SrInAs (space group P3m1, trigonal) by r²SCAN+rVV10 -> V/N 30 A^3/atom
Zr5B2Te (space group I4/mcm) by r²SCAN -> density of states at the Fermi energy 0.77 per eV per atom
Ni2Pt4Cu3 (space group C2/m) by r²SCAN -> logarithmic derivative of the magnetic moment with respect to volume 1.00, hydrostatic bulk modulus 210 GPa
TiRhGa2 (space group Cmcm, orthorhombic) by r²SCAN -> ρ × λ (worst axis) 24.6 ×10⁻¹⁶ Ω m²
CaBiCuSe3 (space group P21/m, monoclinic) by r²SCAN+rVV10 -> V/N 25 A^3/atom
SrAlH4I (space group C2/m) by r²SCAN -> density of states effective mass for electrons 0.72 m0, N_C (300 K) 1.5e+19 cm^-3, energy separation to the next conduction band 0.44 eV, effective mass of a hole (m*_h) 1.6 m0, m*_DOS,h 3.5 m0, VB effective density of states at 300 K 1.7e+20 cm^-3
Ba2FePtO6 (space group Fm-3m) by r²SCAN+U -> logarithmic derivative of the magnetic moment with respect to volume 0.03, hydrostatic bulk modulus 162 GPa
HgBr (space group I4/mmm, tetragonal) by r²SCAN + spin-orbit coupling -> energy separation of the spin-split valence bands 0.00 meV, valence-band spin-splitting coefficient α 0.00 eV Å, conduction band spin-splitting energy 0.00 meV, coefficient α of the linear-in-k spin splitting in the conduction band 0.00 eV Å